Computed values

Calculations on phosphorus hopping between interstitial positions in Ni3Al (Pm-3m) (P displaces a lattice Ni atom and takes its site en route, PH3 and H2 partial pressures of 1 bar each, dilute-solution approximation, compound formation neglected) with RPBE + harmonic transition-state theory on rescaled r2SCAN geometries and vibrations (remark: not checked against measurements; run without spin, though r2SCAN would give the crystal moments) yield a log10 P (permeability in atoms/m/s, T = 100 °C) of -2.9 and a log10 P (permeability in atoms/m/s, T = 400 °C) of 8.7.